First-principles data

Within r2SCAN+U, LiCu2CoO4 (space group P2/m, no. 10) is found to have a net magnetization of 0.2 Bohr magnetons per atom. BaAu2SnSe4 (space group I222) was studied in DFT-PBE, where its net magnetization equals 0.0 Bohr magnetons per atom. Within DFT-r2SCAN, Sc2CO (space group R-3m, no. 166) is found to have a net magnetization of 0.0 Bohr magnetons per atom. MnPdTe4 (space group C2/m, no. 12) was studied in r2SCAN+rVV10, where its net magnetization equals 0.0 Bohr magnetons per atom. Within DFT-PBE, KF (space group F-43m, no. 216) is found to have a net magnetization of 0.0 Bohr magnetons per atom. LaSnGe (space group Cmcm, no. 63) was studied in DFT-r2SCAN, where its net magnetization equals 0.0 Bohr magnetons per atom. Fr3NiCl5 (space group Cmcm, no. 63) was studied in r2SCAN+U, where its net magnetization equals 0.0 Bohr magnetons per atom. Within HSEsol, chalcopyrite AgAlTe2 is found to have a net magnetization of 0.0 Bohr magnetons per atom.